Simulation summary

Pd2SiGeSe6 [Cm] / HSE06 / absorption edge at α = 10 μm⁻¹ 2.413 eV / optical reflectivity at a wavelength of 589 nm 31.55 % / refractive index at 589 nm 3.561 / extinction coefficient at 589 nm 0.077 / refractive index at 193 nm 2.279 / extinction coefficient at 193 nm 1.744
tetragonal La2Pt2Au [P4/mbm] / r²SCAN (remark: doubtful) / N(E) within ~0.2 eV of EF 0.510 states/eV per atom
LiNbO3-type magnesium titanium trioxide, substitutional P impurity at the Mg site (P_Mg), 1 in 8 / r2SCAN+rVV10 / net μ_spin per cell 1 μ_B / largest atomic spin magnetic moment 0.183 μ_B
Pb3HfZr2O9 [P3m1], Bi substituting for Pb (site 3 of 3), 1 in 9 / mTASK / calculated largest gap near EF 4.583 eV / calculated energy of the lowest unoccupied state relative to the highest occupied state 0.000 eV
orthorhombic SrThBr6 [Pmma], isolated sheet, 1 layer / rev-vdW-DF2 (remark: doubtful: it includes the strain energy of another functional's geometry) / formation energy per atom -2.13 eV/atom
Ba2TlNbO6 [C2/m] / HSE06 / calculated largest gap near EF 3.528 eV / calculated energy of the lowest unoccupied state relative to the highest occupied state 3.528 eV
tetragonal La2PtCu3Al4 [P-4m2], substitutional Cd impurity at the Al site (Cd_Al) (site 2 of 3), 1 in 16 / HSE06 / N(E) within ~0.4 eV of EF 0.541 states/eV per atom
hexagonal BaGa3(10-11) [P63/mmc], 3.6 Å film / r²SCAN / ionization energy 3.89 eV
tetragonal Rh3CoGa4 [P4/mmm] / r²SCAN / volume 13.1 Å3/atom
rhombohedral CaYTeSe(11-20) [R3m], 8.4 Å film / LDA / E_vac − EF 3.18 eV
Sc2BiS [C2/m] / r²SCAN / unit cell dimension a 6.765 Å / unit cell dimension b 3.905 Å / c lattice constant 7.018 Å / volumetric mass density 6.260 g/cm³ / mean nearest-neighbor separation 2.732 Å / avg. distance from S to its 6 NNs 2.655 Å
orthorhombic MgZnSiO4 [Pmc21] / r²SCAN / unit cell dimension a 2.794 Å / unit cell dimension b 4.964 Å / c lattice constant 9.096 Å
RbBeF3 [P212121], (001) surface, 6.3 Å film / HSEsol / CBM depth below vacuum 0.56 eV
tetragonal Nb6MoRu [I4/mmm], substitutional Au impurity at the Ru site (Au_Ru), 1 in 4 / optB86b-vdW / N(E) within ~0.4 eV of EF 0.766 states/eV per atom
orthorhombic K2LiInAs2(110) [Cmce], 9.9 Å film / HSE12s / calculated lowest direct bandgap 1.347 eV
orthorhombic MgGaNO [Pca21] / HSE06 / volume 11.7 Å3/atom